DFT results

[PBE+D3(BJ)] monoclinic As2Te3 [C2/m], neutral Te monovacancy (site 2 of 3), simulation box of 30 atoms: mean outward relaxation of the nearest neighbours around the defect = 0.152 Å, greatest distance moved by any host atom = 0.642 Å
[GGA-PBEsol] triclinic In7P5As2 [P1], neutral In antisite on the P site (site 3 of 3), simulation box of 28 atoms: mean outward relaxation of the nearest neighbours around the defect = 0.169 Å, greatest distance moved by any host atom = 0.274 Å
[GGA-PBE] AlGaN2 [R-3m], neutral Ga vacancy, 28-atom cell: mean outward relaxation of the nearest neighbours around the defect = 0.117 Å, greatest distance moved by any host atom = 0.117 Å
[GGA-PBE] tetragonal lithium manganese selenide (LiMn2Se4) [I41/amd], neutral Li monovacancy, simulation box of 28 atoms: mean outward relaxation of the nearest neighbours around the defect = -0.047 Å, greatest distance moved by any host atom = 0.052 Å
[r²SCAN] CdHgS2 [R3m], neutral S vacancy (next to 1 Cd and 3 Hg), 28-atom cell: mean outward relaxation of the nearest neighbours around the defect = -0.345 Å, greatest distance moved by any host atom = 0.677 Å
[GGA-PBEsol] tetragonal Co-Ni-Cu compound CoNiCu [I4mm], neutral Co monovacancy, simulation box of 27 atoms: mean outward relaxation of the nearest neighbours around the defect = -0.015 Å, greatest distance moved by any host atom = 0.055 Å
[GGA-PBE] tetragonal cesium cadmium zinc bromide (Cs6CdZnBr10) [I-42m], neutral Br monovacancy (next to 8 Br and 6 Cs), simulation box of 36 atoms: mean outward relaxation of the nearest neighbours around the defect = -0.075 Å, greatest distance moved by any host atom = 0.516 Å
[GGA-PBE] trigonal ordered Si0.5Ge0.25Sn0.25 [P3m1], neutral Sn monovacancy, simulation box of 36 atoms: mean outward relaxation of the nearest neighbours around the defect = -0.510 Å, greatest distance moved by any host atom = 0.661 Å
[GGA-PBEsol] tetragonal ordered PbTe0.5S0.5 [P4/mmm], neutral Te antisite on the S site, simulation box of 32 atoms: mean outward relaxation of the nearest neighbours around the defect = 0.142 Å, greatest distance moved by any host atom = 0.156 Å
[r2SCAN+D3(BJ)] orthorhombic MoSSe [Pnma], neutral Se antisite on the S site, simulation box of 24 atoms: mean outward relaxation of the nearest neighbours around the defect = 0.021 Å, greatest distance moved by any host atom = 0.034 Å
[GGA-PBEsol] trigonal TiSiC2 [P3m1], neutral C monovacancy (next to 4 Ti), +2% biaxial epitaxial strain on (0001) (ordered-phase indexing), 32-atom simulation cell: mean outward relaxation of the nearest neighbours around the defect = -0.062 Å, greatest distance moved by any host atom = 0.068 Å
[GGA-PBE] tetragonal ordered Ta0.75Nb0.25C [P4/mmm], neutral Nb monovacancy, simulation box of 32 atoms: mean outward relaxation of the nearest neighbours around the defect = 0.018 Å, greatest distance moved by any host atom = 0.083 Å
[r²SCAN] MgCdZn3Se5 [Imm2], neutral Se vacancy (site 5 of 5), 30-atom cell: mean outward relaxation of the nearest neighbours around the defect = -0.056 Å, greatest distance moved by any host atom = 0.800 Å
[r²SCAN] bixbyite La2O3, neutral O monovacancy, simulation box of 40 atoms: mean outward relaxation of the nearest neighbours around the defect = 0.110 Å, greatest distance moved by any host atom = 0.175 Å
[GGA-PBE] willemite-II Si3N4, neutral Si monovacancy, simulation box of 28 atoms: mean outward relaxation of the nearest neighbours around the defect = 0.136 Å, greatest distance moved by any host atom = 0.163 Å
[r²SCAN] perovskite KZnF3 [Pm-3m], neutral K vacancy, 35-atom cell: mean outward relaxation of the nearest neighbours around the defect = 0.082 Å, greatest distance moved by any host atom = 0.091 Å